Q: What does r²SCAN give for In3Al2P2Sb3 (R3m) (+3% biaxial strain in the (0001) plane, other dimensions held)?
A: The lowest ω_opt(Γ) (< 0 if imaginary) is 32.75 cm⁻¹.

Q: What does PET-OMAD-S (machine-learned potential) give for CsSrAs (P4/nmm)?
A: The lowest ω_opt(Γ) (< 0 if imaginary) is 29.21 cm⁻¹.

Task: estimate the r²SCAN result for B3PAsSb (Cm) (-0.8% strain applied along the [100] axis).
Answer: lowest ω_opt(Γ) (< 0 if imaginary) 155.0 cm⁻¹, direction-averaged lattice contribution to the thermal conductivity at room temperature 158.8 W/mK and average lattice thermal conductivity of the isotopically pure crystal at room temperature 183.2 W/mK

Task: estimate the HSE06 result for AgLa5 (P4/mmm) (ε_biax = +3% in the (110) plane).
Answer: lowest ω_opt(Γ) (< 0 if imaginary) 38.05 cm⁻¹